Simulation summary

near-interface Ge dangling bond with three Ge back-bonds at SiO₂/Ge(001), 1.1 Å into the Ge from interface 2, total charge +1, reaction: Ge-H + H in a bond of the channel → bare Ge + H2 by HSE06 (remark: one path at one site in one model; not checked against measurements) → E_rel of the initial state (ref. neutral DB alone, H₂(g) and one hole at the Ge VB edge) 0.31 eV, ΔE_TS relative to a lone neutral dangling bond, H₂ gas and a hole at E_v of Ge 1.25 eV